Computed values

crystal & space group & method & energy of formation [eV/atom] \\
\hline
Mo$_5$Cr & #12 & MACE-MPA-0 (machine-learned potential) & 0.05 \\